DFT results

| Compound | Symmetry | Case | Theory | Ionization potential (IP) [eV] |
|---|---|---|---|---|
| YWN3 | Ama2 | (010) surface, 14.5 Å film | DFT-PBEsol | 4.81 |